{"compound": "amorphous InGaZnO4", "system": "Zn atom (bonded to 4 O; 3.43 Å from the defect) at an O vacancy (charge 0; the missing O was bonded to 3 In and 1 Ga; nearest metals In at 1.8 Å, In at 2.0 Å, In at 2.2 Å, Ga at 2.4 Å and Ga at 3.3 Å)", "method": "DFT (r2SCAN)", "remark": "such values missed their lab check; a learned potential made the glass", "electric quadrupole interaction constant C_Q(⁶⁷Zn) [MHz]": -21.3, "quadrupolar asymmetry parameter η_Q": 0.60}